Simulation summary

orthorhombic IrTaSi(001) in #62, 7.3 Å film | hybrid DFT (HSE06) | average DOS within approximately ±0.2 eV of the Fermi level 0.421 states/eV per atom
trigonal Al₆Cu₂CoRh(11-20) in #156, 4.1 Å film | DFT (r2SCAN) (remark: doubtful) | average DOS within approximately ±0.2 eV of the Fermi level 0.565 states/eV per atom
MgLa2Y in I-4m2, (100) surface, 12.3 Å film | LDA+SOC | average DOS within approximately ±0.2 eV of the Fermi level 1.532 states/eV per atom
Zn₃AuPt₂Y₃, slab model of the (10-10) surface, about 13 Å thick, with La for the outermost Y | DFT (PBEsol) | average DOS within approximately ±0.2 eV of the Fermi level 0.738 states/eV per atom
monoclinic AlAg₂Co₃(100) in #12, 16.2 Å film | DFT (r2SCAN) (remark: doubtful: the cells may differ in a second way, such as a distortion that only some of them made, so their differences needn't come from the stated change) | average DOS within approximately ±0.2 eV of the Fermi level 0.582 states/eV per atom | spin polarisation near the Fermi level -48.04 %
TaCoAl2 in P4/mmm | OFR2 | average DOS within approximately ±0.2 eV of the Fermi level 0.458 states/eV per atom | average vF 3.318 10⁵ m/s
YScPd2Ga2 in P-3m1, (11-20) surface, 8.8 Å film | hybrid DFT (HSE06) | average DOS within approximately ±0.2 eV of the Fermi level 0.554 states/eV per atom
hexagonal AlAuTi(11-20) in #187, 6.5 Å film | DFT (r2SCAN) | average DOS within approximately ±0.2 eV of the Fermi level 1.039 states/eV per atom
La2PdAgGe2 in P-6m2 | rMS-RPBEl | average DOS within approximately ±0.2 eV of the Fermi level 0.593 states/eV per atom
MoCr4 in I4/m, (100) surface, 9.7 Å film | hybrid DFT (HSE06) | average DOS within approximately ±0.2 eV of the Fermi level 0.537 states/eV per atom
tetragonal CuZr₈(100) in #139, 4.7 Å film | DFT (PBEsol) | average DOS within approximately ±0.2 eV of the Fermi level 1.651 states/eV per atom
orthorhombic Pt₂ZrMg₃(110) in #26, 7.4 Å film | hybrid DFT (HSE06) | average DOS within approximately ±0.2 eV of the Fermi level 0.464 states/eV per atom
tetragonal PdRhSrP₂ in #119 | DFT (PBEsol) | average DOS within approximately ±0.2 eV of the Fermi level 0.629 states/eV per atom | GH 31.78 GPa | VRH Young's modulus 87.80 GPa | elastic stiffness c11 187.6 GPa | elastic stiffness c12 70.09 GPa | elastic stiffness c13 96.93 GPa
FeCoNi2 in P-3m1, (10-10) surface, 4.3 Å film | DFT (PBEsol) | average DOS within approximately ±0.2 eV of the Fermi level 1.231 states/eV per atom | spin polarisation near the Fermi level -71.06 % | maximum atom-resolved spin moment 2.742 μB
orthorhombic SnNiCuAg in #40 | HSEsol | average DOS within approximately ±0.2 eV of the Fermi level 0.283 states/eV per atom
monoclinic NbTi₂C(010) in #12, 10.6 Å film | hybrid DFT (HSE06) | average DOS within approximately ±0.2 eV of the Fermi level 0.587 states/eV per atom